| Compound | Space group | Case | Functional | Remark | Result |
|---|---|---|---|---|---|
| α-PbMgNa2 (0001) | - | Na termination above MgPb | DFT (r2SCAN) | - | isotropic surface stress f (tensile positive) 0.3 N/m |
| Lu2Mo3O12 | Pbcn | F on O's site, site 8d at 0.24 0.32 0.48 | r²SCAN with HSE06 band edges | further charges may be stable | zero-phonon line for hole capture in charge state 0 4.07 eV; reorganisation energy λ for hole capture by a centre of charge 0 1.42 eV; average phonon energy for hole capture in charge state 0 68 meV; classical energy barrier for hole capture by multiphonon emission at charge 0 1.24 eV; photoluminescence peak energy for radiative recombination of a valence-band hole with the defect in charge state 0 2.65 eV; emission FWHM at 300 K for hole capture in charge state 0 0.78 eV |
| RhMgCa4 (0 0 1) | C2/c, no. 15 | Mg (out of MgRh) termination above Ca and, on the other side, Rh (out of MgRh) termination above Ca | DFT (r2SCAN) | - | mean E_surf 0.70 J/m²; average isotropic surface stress (positive = tensile) 0.3 N/m |
| Sr(SCN)2 | C2/c | N vacancy | DD-RSH-CAM | further charges may be stable | trap level E_t − E_v (+1/0) 2.95 eV; trap depth E_c − E_t (+1/0) 3.58 eV; trap level E_t − E_v (0/-2) 4.42 eV; trap depth E_c − E_t (0/-2) 2.10 eV; trap level E_t − E_v (-2/-3) 5.78 eV; trap depth E_c − E_t (-2/-3) 0.74 eV |